Computed values

YSn2 (No. 63), +2.4% biaxial strain in the (001) plane; LAK; density of states within about 0.2 eV of the Fermi level 0.437 states/eV per atom